Simulation summary

- non-crystalline SiO<sub>2</sub> having 1.4 free OH groups per nm² of surface, one impact of a neutral 5 eV Cl atom, incident along the normal, aimed at a point 0.1 Å from the highest Si atom, on a line that passes 1.28 Å from O at the top and 1.96 Å from H 0.1 Å above the top, slab at 0 K, depths below the host's highest atom, negative above it: r2SCAN molecular dynamics (remark: the total energy wasn't well conserved; one trajectory, not a mean; a learned potential made the glass) potential energy change at 1.3 fs -0.09 eV, potential energy change at 13.3 fs -0.21 eV, potential energy change at 25.3 fs 0.07 eV, potential energy change at 38.8 fs 1.71 eV, potential energy change at 50.8 fs 2.50 eV, potential energy change at 77.8 fs 3.03 eV
- amorphous HfO<sub>2</sub> slab, bare before O was replaced by 2 Br at 2.5 per nm², recoil ejection of HfBr from the surface, outward-normal kick to the whole HfBr group incl. shared ligands, 3 Hf-O, 3 Hf-Br and 1 Br-Hf bonds to the surface, Hf 1.62 Å below the highest atom, 1.19 nm² cell, 0 K, one trajectory, 20.29 eV recoil: r2SCAN molecular dynamics (remark: a learned potential made the glass) potential energy change at 132.77 fs 10.01 eV, potential energy change at 168.73 fs 11.95 eV, potential energy change at 207.73 fs 12.37 eV, potential energy change at 249.72 fs 14.06 eV